Simulation summary

one O2 molecule on free-standing pristine monolayer InSe, in its physisorption well by r²SCAN+rVV10 (remark: the molecule can also react with the sheet) → distance d_CM along the surface normal from the sheet's mid-plane to the centre of mass 5.69 Å, molecular tilt angle relative to the sheet normal 81 °, Bader charge of the molecule -0.01 e, shortest O(molecule)–Se(sheet) distance 3.61 Å, shortest O(molecule)–In(sheet) distance 4.20 Å, intramolecular O-O bond length 1.223 Å